Computed values

TlNaCs$_2$F$_6$ (space group Fm$\bar{3}$m), 300 K by r2SCAN -> lattice thermal conductivity 1.0 W/(m K), isotopically pure lattice thermal conductivity 1.0 W/(m K), lattice thermal conductivity in 100 nm grains 0.87 W/(m K), lattice thermal diffusivity 0.48 mm²/s, isochoric heat capacity 2.11 MJ/(m³ K), heat capacity weighted anharmonic linewidth percent of frequency 7.7
Cs$_3$VO$_8$C (space group Cm) by r2SCAN -> vibrational free energy (50 K) 72 meV/atom, vibrational free energy (100 K) 67 meV/atom, vibrational free energy (200 K) 50 meV/atom, vibrational free energy (298 K) 25 meV/atom, vibrational free energy (600 K) -86 meV/atom, vibrational free energy (1000 K) -287 meV/atom